WC run on Mn2Co2N in P4/mmm, -2% biaxial strain in the (110) plane finished: net magnetic moment = 1.1 μB/atom